[transition-state theory on rev-vdW-DF2//r2SCAN+rVV10] otherwise bare InP(110), reaction H* + H* → H2(g) (recombinative desorption) at two bonded surface atoms (In-H and P-H), A = 1.47 nm² per surface cell (remark: r2SCAN+rVV10 missed its lab check on barriers; a higher saddle may lie on the way): log k (base 10, s⁻¹), 400 °C = 1.9, log k (base 10, s⁻¹), 550 °C = 4.0, log k (base 10, s⁻¹), 700 °C = 5.4
[harmonic transition-state theory on r2SCAN+rVV10//rev-vdW-DF2] the reaction Si2H6* → 2 SiH3* on Si-terminated TaSi2(10-12) precovered with 6.5 I per nm², 1.53 nm² cell (remark: the same calculation in rev-vdW-DF2 missed its lab check on clean surfaces' barriers; the surface itself rearranges; the layer rearranges into a higher form than its reference, and a lower one may exist; the search may have missed a lower arrangement of the layer; any barrier to entering the layer is left out; no saddle, and the path may rise further): decadic logarithm of the reactive sticking coefficient at 300 °C in the absence of blocking by the layer = -16.9
[ωB97M-V/SMD//B3LYP-D4 with 12 explicit outer waters and a learned potential's vibrations] aqueous conversion of [TiO(C2H4O2)2(H2O)3]²⁺ (octahedral, singlet, ligand bound by 2 carboxyl O, protonated at carboxyl O ×2) to [Ti(C2H3O2)(C2H4O2)(OH)(H2O)3]²⁺ (pentagonal bipyramidal, singlet, ligand bound by 3 carboxyl O, protonated at carboxyl O), balanced by liquid water; ligand, in any protonation state: acetate (remark: not checked against measurements; unsure by about 10 kJ/mol): standard free energy change ΔG° at 25 °C = 25.0 kJ/mol
[DD-PBE0 on HSE06 geometries] zircon-type HfSiO₄, Si monovacancy (V_{Si}), charge +2, spin 2, about Cs symmetry, nucleus: O with 1 Si at 1.63 Å and 2 Hf at 2.13 to 2.32 Å, 2.2 Å from the atom with the most spin (remark: a lower, rearranged state exists; the state is in doubt; the sign means little, as η is near 1): ¹⁷O quadrupole coupling constant = 3.86 MHz
[PBEsol on r2SCAN geometries] NbC (No. 225), Si diffusing by the vacancy mechanism, on the C sublattice, in a pair with one C vacancy (remark: not checked against measurements; the ideal crystal is unstable in this method; activation energies built on it missed their lab check): migration barrier in all three dimensions = 2.42 eV, energy of the highest solute–vacancy exchange transition state above the lowest-energy solute–vacancy pair = 2.42 eV
[HISS] oxygen vacancy near the a-SiO₂/β-Ga₂O₃(2̄01) interface, distance into β-Ga₂O₃ from interface 1: 1.0 Å (remark: one site in one model; a metastable level in HSE06; a nearby site is lower; a lower state of another sort isn't counted; the same calculation in HSE06 missed its lab check): ε(+2/+1) above the β-Ga₂O₃ valence band maximum = 3.29 eV
[r2SCAN molecular dynamics] amorphous SiO₂ with fluorine, reconstructed, one impact of a neutral 5 eV Cl atom, incidence along the surface normal, lateral distance 0.56 Å to the F atom 1.4 Å below the top and 0.92 Å to the Si atom 2.3 Å below the top, slab temperature 0 K (remark: one trajectory, not a mean; a learned potential made the glass): Cl projectile depth at deepest penetration (from the topmost host atom, positive downward) = 1.00 Å, closest-approach distance r_min of the projectile to any fluorine atom = 1.82 Å, closest-approach distance r_min of the projectile to any oxygen atom = 2.57 Å, closest-approach distance r_min of the projectile to any silicon atom = 1.95 Å
[HSE06] wurtzite ZnO, Li–Li complex (Li_{Zn}–Li_{Zn}), charge -1, spin 1/2, about C1 symmetry, nucleus: Zn with 4 O at 1.94 to 1.99 Å, 1.99 Å from the atom with the most spin (remark: the isotropic part lacks core polarization): ⁶⁷Zn Fermi contact parameter a = -19.3 MHz, ⁶⁷Zn dipolar hyperfine coupling T (A∥ = a_iso + 2T) = 2.17 MHz
[ωB97M-V/SMD//B3LYP-D4] the aqueous cleavage of the Si-O bond of SiF3-OSi(OH)3 (a cluster model of SiO2) by acid hydrolysis with H3O⁺, 1 further explicit water, etchant at 1 mol/L, associative path (remark: this method missed its lab check; with so few waters the separated reactants lie too high, so the etchant seems too reactive): Eel(reactant complex) − Eel(separated reactants) = -29.5 kJ/mol, ΔE‡_el (separated reactants → TS1, Si-O bond formation) = -0.5 kJ/mol, relative electronic energy of the first intermediate (adduct, separated reactants = 0) = -12.7 kJ/mol, electronic energy of the second saddle point (2 H transferred) relative to the separated-reactant asymptote = 43.5 kJ/mol, electronic energy of the second reaction intermediate (adduct) measured from the reactants at infinite separation = 5.9 kJ/mol, electronic energy change from the separated reactants to transition state 3 (Si-O bond dissociation) = 6.4 kJ/mol
[rev-vdW-DF2] a 3-atom Fe cluster on hydroxylated monoclinic HfO2(-111), with 2.3 terminal OH and 2.3 bridging OH per nm², lowest form found, unreacted with the surface (remark: the same calculation in r2SCAN+rVV10 missed its lab check; may include a change of the surface itself; rests on an intact structure that is metastable against reacting with the surface): dissociation energy for loss of one atom as an isolated adatom = 1.65 eV
[RPBE//r2SCAN+rVV10] fluorinated MgO(111), with 13.1 F per nm², reaction Mg* + 2 F* + CH4(g) → Mg vacancy + MgF(CH3)(g) + HF(g) at a top Mg atom (originally bonded to 3 O and 3 F), surface area of 1.22 nm² per cell (remark: r2SCAN+rVV10 missed its lab check on which materials etch): net reaction energy per atom removed = 7.02 eV
[harmonic transition-state theory on rev-vdW-DF2] HCHO* → CH₂* + O* on Ru(0001) precovered with 5.9 CH₃/nm², in-plane cell area 1.02 nm² (remark: this method missed its lab check on clean surfaces' barriers): log10 of the forward rate constant in s⁻¹ at 200 °C = 4.9, log10 of the forward rate constant in s⁻¹ at 300 °C = 6.4, log10 of the forward rate constant in s⁻¹ at 400 °C = 7.5, log10 of the reverse rate coefficient in s⁻¹ per surface site at 300 °C, for unit coverages of the reacting species = -2.4
[r2SCAN+rVV10 on rescaled rev-vdW-DF2 geometries] interstitial P in the subsurface of Si-terminated PtSi(011), b < a < c setting, P coverage 1.3 nm⁻², lowest-energy site 2.37–4.73 Å deep (remark: the same calculation in rev-vdW-DF2 missed its lab check on pure metals; metastable, as a structure with a displaced host atom lies lower): ΔE_abs for PH₃(g) → P(abs) + 3/2 H₂(g) (negative if exothermic) = 3.28 eV, energy difference ΔE with respect to P at the surface adsorption site = 3.55 eV
[ωB97M-V/SMD//B3LYP-D4 with no outer waters] [Ru(C₂H₃O₂)₂(H₂O)₄]⁰(aq), octahedral, singlet, ligand bound by 2 carboxyl O; ligand, in any protonation state: acetate: minimum WBI of the Ru–O bonds to the ligand's carboxyl donor atoms = 0.35, highest Ru–O(carboxyl) Wiberg bond order = 0.36, lowest Wiberg index between ruthenium and an aqua ligand = 0.25, maximum ruthenium–water bond order (Wiberg) = 0.31
[r2SCAN] wurtzite GaN, Sc–N complex (Sc_{Ga}–Nᵢ), charge -1, C1 symmetry, local vibrational mode: the 5th highest of 5, in a phonon gap (remark: its lab check passed, but had no case like this; the structure may be metastable in r2SCAN): ν_harm = 375 cm-1, harmonic vibrational frequency with the defect's ¹⁴N replaced by ¹⁵N = 371 cm-1, harmonic frequency with ¹⁵N substituted for ¹⁴N at an N site 1.45 Å from the defect N atom = 370 cm-1
[optB86b-vdW on r2SCAN geometries] WN (No. 221), Rh interstitial (Rhᵢ) (remark: not checked against measurements): solution energy of Rh relative to bulk Rh = 2.42 eV
[HSE06] gallium dangling bond back-bonded to three N atoms with an O atom added, near the interface of Si₃N₄ on the polar faces of GaN, 0.6 Å from the Si₃N₄/Ga-face GaN(0001) interface (interface 1), on the GaN side (remark: one site in one model; the passivant also bonds to other atoms; the defect moves or rebonds away from this site; this method missed its lab check): 14N isotropic hyperfine interaction at the main spin-bearing atom, charge state 0 = 24.2 MHz
[transition-state theory on RPBE] lone W adatom on the Mn-alloyed Al(111) surface, with Mn in 25% of top-layer sites (remark: not checked against measurements; the search for paths was incomplete; a lower site may have been missed; the adatom is metastable, as it's lower once it enters or rearranges the surface; the adatom is partly embedded, or the surface buckles under it; the added element's arrangement is assumed; the prefactor is assumed, and may be tenfold off): hop frequency per pathway in the easiest direction at 25 °C = 1.3e-30 s⁻¹, hop frequency per pathway in the easiest direction at 100 °C = 6.1e-22 s⁻¹, hop frequency per pathway in the easiest direction at 250 °C = 5.2e-12 s⁻¹, hop frequency per pathway in the easiest direction at 400 °C = 1.7e-06 s⁻¹
[r2SCAN] amorphous multicomponent oxide with In, Ga and Zn cations in a mole ratio of 3:1:1, O atom (bonded to 1 In and 2 Zn; 2.60 Å from the defect) at an O vacancy holding one H (charge +1; as H on metal; the missing O was bonded to 3 In and 1 Zn; nearest metals In at 2.1 Å, In at 2.2 Å, Zn at 2.2 Å, In at 2.4 Å and Ga at 2.9 Å) (remark: such values missed their lab check; a learned potential made the glass): oxygen-17 quadrupolar coupling C_Q = 5.21 MHz, EFG tensor asymmetry = 0.29
[r2SCAN] TiSi (No. 62), Ir diffusing by the vacancy mechanism, Ti-site substitution plus Ti vacancy, b < c < a cell convention: Q_Bader(Ir), lowest-energy state = -1.18 e, Ir magnetic moment in the lowest-energy configuration = 0 Bohr magnetons, defect-induced volume change upon relaxation, lowest-energy state = -5.7 Å3, closest Ir-Si contact in the lowest-energy structure = 2.45 Å
[CCSD(T) with a fixed core hole on r2SCAN+rVV10 geometries] gaseous silanol (SiH3(OH)), O atom (bonded to H and Si), isolated, in vacuum: O 1s XPS peak shift in binding energy, referenced to O with 2 bonded H neighbours in H₂O vapour = -0.87 eV
[r2SCAN+rVV10] N-doped m-ZrO₂ (P21/c), 3.12% of anion sites substituted, with 1.56% compensating O vacancies, Zr₃₂O₆₁N₂ supercell in its lowest-energy orientation, clamped to the 0% biaxially strained (001) plane of the polar phase: average Bader charge of N = -1.71 e
[r2SCAN ΔSCF on r2SCAN+rVV10 geometries] chlorinated rutile TiO2(110), with 2.6 terminal Cl and 2.6 bridging Cl per nm², C atom (bonded to H and 2 O) of intact adsorbed HCOOH, θ = 0.87 nm⁻² (remark: its lab check passed, but had no case like this; less sure, as electrons probably drifted into a level that the hole pulls down): C 1s binding energy (referenced to the vacuum level of the adsorbate-free surface, calibrated to one measured line) = 295.49 eV
[CCSD(T)//ωB97X-D3(BJ)] gas-phase dissociative ionization e⁻ + MgCl(NEtMe) → Mg(NEtMe) + Cl⁺ + 2 e⁻ (remark: not checked against measurements): 0 K thermochemical limit for the reaction = 17.79 eV
[rev-vdW-DF2 on r2SCAN+rVV10 geometries] one Sr atom on free-standing monolayer 1H-MoS2 with O in place of both S atoms of one column (remark: the same calculation in r2SCAN+rVV10 missed its lab check; may not be converged): Eb at the lowest-energy site, relative to the free atom (positive = bound) = 1.98 eV, relative energy of the permeation transition state (reference: isolated atom) = 4.98 eV, energy at the most stable site relative to an adatom on the pristine sheet = -0.68 eV, transition-state energy of through-layer migration, adatom on the pristine layer as reference = 6.28 eV
[r2SCAN molecular dynamics] Si(100)-(2×1) surface with all dimers doubly occupied by Cl (one per dimer atom), one impact of a neutral 75 eV Ar atom, normal incidence, aim point 0.1 Å from the highest-lying Si, line–atom distances 0.75 Å (Cl, 1.9 Å above top) and 0.10 Å (Si, at top), 0 K slab, depth = distance below the highest host atom, negative when above (remark: one trajectory, not a mean): net potential-energy increase ΔEp after 0.7 fs = -0.01 eV, net potential-energy increase ΔEp after 4.1 fs = 0.08 eV, net potential-energy increase ΔEp after 7.5 fs = 1.11 eV, net potential-energy increase ΔEp after 11 fs = 7.24 eV, net potential-energy increase ΔEp after 14.8 fs = 23.74 eV, net potential-energy increase ΔEp after 15.7 fs = 26.17 eV
[r2SCAN on r2SCAN+rVV10 geometries] bare cubic TaN(100), distorted, surface Ta atom (bonded to 5 N, and to Cl and Ta of the adsorbate; 0.5 Å below the adsorbate-free surface's top heavy atom; one of 2 alike) beside intact adsorbed TaCl5, coverage 0.65 per nm² (remark: the thin slab distorts; the surface is metastable, as it has a lower form): atoms-in-molecules (AIM) charge on Ta in the ground state = 1.80 e, atoms-in-molecules (AIM) charge on Ta with the core vacancy present and its charge counted = 1.32 e
[LC-ωPBE-D3(BJ)/SMD//B3LYP-D4] the aqueous cleavage of the In-P bond of In(OH)2(H2O)-PH2 (a cluster model of InP) by water, 6 further explicit waters, in pure water, hydrolysis (remark: this method missed its lab check; includes the metal's uptake of water; the metal may hold too few waters): free energy of the pre-reaction complex with respect to the isolated reactants at 25 °C = -17.8 kJ/mol, ΔG‡ of the first step (H transfer) measured from the separated reactants at 25 °C = 55.3 kJ/mol, ΔG of INT relative to isolated reactants at 25 °C (bond uncleaved, no new non-water ligand on the metal) = 1.7 kJ/mol, Gibbs energy ΔG of the post-reactive complex relative to the reactants at infinite separation (25 °C) = 4.1 kJ/mol
[TASK on r2SCAN geometries] rutile GeO2 (P42/mnm) with Zr on 6.25% of the Ge sites (2.2×10²¹ cm⁻³), periodic array of neutral dopants, at the undoped r2SCAN lattice, no spin-orbit coupling (remark: not checked against measurements): average energy above the valence band maximum of the Zr d level in the conduction band = 5.79 eV, conduction-band Zr d-level bottom (VBM set to zero) = 5.08 eV, top of the Zr-derived d level resonant in the conduction band, referenced to Ev = 6.40 eV, Zr d-level filling in the conduction band = 0.0 %, fraction of the conduction-band Zr d level localized on Zr = 65 %
[RPBE on rescaled r2SCAN geometries] WC (P-6m2), free-standing 1.59 nm diameter [0001] nanowire, 54 atoms per repeat, as W27C27 (remark: functionals differ widely on its moments): maximum magnetic moment per atomic site = 0.14 Bohr magnetons, minimum atomic magnetic moment m_min (negative when opposite to the largest moment) = -0.10 Bohr magnetons, Σμ_i over all atoms in the 54-atom cell = 0.37 Bohr magnetons
[G0W0@ωB97X-D3(BJ)//ωB97X-D3(BJ)] gaseous Ru(dmbd), name: (2,3-dimethylbutadiene)ruthenium (remark: not checked against measurements): EB of occupied level 7 (numbered from the HOMO, degenerate levels grouped) = 12.4 eV, EB of occupied level 8 (numbered from the HOMO, degenerate levels grouped) = 12.9 eV, EB of occupied level 9 (numbered from the HOMO, degenerate levels grouped) = 13.4 eV, EB of occupied level 10 (numbered from the HOMO, degenerate levels grouped) = 14.1 eV, EB of occupied level 11 (numbered from the HOMO, degenerate levels grouped) = 14.7 eV, EB of occupied level 12 (numbered from the HOMO, degenerate levels grouped) = 15.0 eV
[PBEsol] diffusion of the pair of substitutional Nb and a vacancy on Ni sites along the Σ3 (112)[1-10] symmetric tilt grain boundary in CsCl-type NiAl (remark: not checked against measurements): segregation energy relative to the same defect in bulk NiAl (negative = favourable) = -0.82 eV